Calculated properties

* amorphous SiO2 with one OH group to six Si (modelled as Si36O75H6), one Cl2 molecule, at one cell's lowest site, centred 3.03 Å from the nearest atom of the undisturbed glass, closest contact Cl to H 2.29 Å: rev-vdW-DF2 on r2SCAN+rVV10 geometries (remark: not checked against measurements; the glass is a bond-switching model) solution energy (from the free gas, negative if bound) -0.57 eV
* monoclinic HfO2 (space group P21/c), In on Hf's site next to Ta on Hf's site, charge -1, spin 1/2, about C1 symmetry, nucleus: In with 7 O at 2.11 to 2.41 Å, part of the defect, 3.27 Å from the atom with the most spin: HSE06 (remark: the isotropic part lacks core polarization) isotropic ¹¹⁵In hyperfine coupling a 188 MHz, axial ¹¹⁵In hyperfine coupling b (A∥ = a + 2b) 1.09 MHz
* niobium phosphide (space group I4_1md), freestanding 0.66 nm thick membrane with (112) surface orientation, made, asymmetric slab of 6 atomic layers, ordered Cl adlayer (3.4 atoms/nm²) on the Nb-terminated top surface: PBEsol + non-self-consistent spin-orbit coupling on rescaled r2SCAN geometries (remark: functionals differ widely on its moments) density of states at the Fermi level (per atom of the conductor) 0.775 states/(eV atom)
* bare W(110), ordered monolayer of the carboxylic acid C12H24O2 (R-COOH → RCOO* + ½ H2, R = undecyl), 4.72 molecules per nm², 1 per cell: BEEF-vdW on rev-vdW-DF2 geometries (remark: this kind of calculation missed its lab check; such changes were mostly too negative; a carboxylate has bent over, and binds through its carbon too) change in work function on coating -0.97 eV
* short-circuited metal-insulator-metal stack (metal: Pt(111), insulator: wurtzite Al0.67Sc0.33N(0001)), 8 cation planes thick, ordered alloy with zigzag chains of the rarer cation, fcc Pt strained to fit the film, single domain, with 1/3 O added for each outermost cation at its top interface, polarized away from the top interface: HSE06 band edges on the r2SCAN+rVV10 line-up (remark: this method missed its lab check; an interface reacted) electron barrier (interface that the polarization points away from) 1.85 eV, electron barrier (interface that the polarization points toward) 2.57 eV, hole barrier (interface that the polarization points away from) 2.48 eV, hole barrier (interface that the polarization points toward) 1.76 eV
* HfZrO4 (space group Pc), Fe on Hf's site, net spin 6 μB at charge 0 and 5 μB at charge -1: DD-r2SCAN (remark: the same atoms are lower as another defect; the spin is unsure; such values missed their lab check) relaxation energy (charge 0, from the geometry of charge -1) 1.18 eV, Huang Rhys factor (charge 0, from the geometry of charge -1) 33, effective phonon energy (charge 0, along the 0/-1 configuration coordinate) 30 meV, relaxation energy (charge -1, from the geometry of charge 0) 1.37 eV, Huang Rhys factor (charge -1, from the geometry of charge 0) 37, effective phonon energy (charge -1, along the 0/-1 configuration coordinate) 33 meV
* rhenium (space group P6_3/mmc), Ga diffusion via vacancies, substitutional on the Re site, paired with V_Re: PBEsol on r2SCAN geometries (remark: not checked against measurements) migration barrier (in all three dimensions) 1.84 eV, top of the highest hop in which the guest moves (above the lowest guest-vacancy pair) 1.05 eV, solute-vacancy binding energy (positive if they attract) 0.31 eV
* bare hexagonal La2O3(0001), C atom (bonded to O and 2 C) of intact adsorbed hexafluoroacetylacetone (enol), coverage 0.83 per nm²: r2SCAN on r2SCAN+rVV10 geometries Bader charge of C (ground state) 0.68 e
* MoOCl3* dissociation to MoCl3* + O* on CO/Mo(110) with 10.7 CO species/nm², 1.12 nm² of surface per periodic cell: optB88-vdW//rev-vdW-DF2 (remark: the same calculation in rev-vdW-DF2 missed its lab check on clean surfaces' barriers; an adsorbed state may be short-lived; it may split as it lands; the saddle has no imaginary mode on a rigid slab; an earlier saddle may be higher) activation barrier from the adsorbed reactant 0.08 eV
* freestanding (001)-oriented monoclinic Hf0.5Zr0.5O2 (P21/c) thin film with a thickness of 6 cation layers, Hf and Zr in alternate planes, 2×1 cell, bare, doped with 1 La for Hf and 1 F for O per 53 Å² cell, dopants in the middle layers: r2SCAN+rVV10 (remark: not checked against measurements) mean change on doping in the bond vectors of cation layer 1 (counted from the face with the higher vacuum level before doping) 0.14 Å, mean change on doping in the bond vectors of cation layer 2 (counted from the face with the higher vacuum level before doping) 0.25 Å, mean change on doping in the bond vectors of cation layer 3 (counted from the face with the higher vacuum level before doping) 0.28 Å, mean change on doping in the bond vectors of cation layer 4 (counted from the face with the higher vacuum level before doping) 0.13 Å, mean change on doping in the bond vectors of cation layer 5 (counted from the face with the higher vacuum level before doping) 0.07 Å, mean change on doping in the bond vectors of cation layer 6 (counted from the face with the higher vacuum level before doping) 0.04 Å
* zinc blende Ge0.5Si0.5 (space group F-43m), Cu incorporated on the Ge sublattice (CuGe), chemical potentials referenced to the elemental phases: HSE06 (remark: not checked against measurements) formation energy with Fermi level at valence band top (charge 0) 2.54 eV
* a single F adatom on bare ZrN(100): r2SCAN+rVV10 (remark: the program warned about an electronic state) distance to the nearest Zr atom (at its lowest site) 1.96 Å, height above the clean surface's outermost atom (at its lowest site) 2.11 Å, Bader charge (at its lowest site) -0.76 e, magnitude of its Hirshfeld spin moment (at its lowest site) 0.00 μB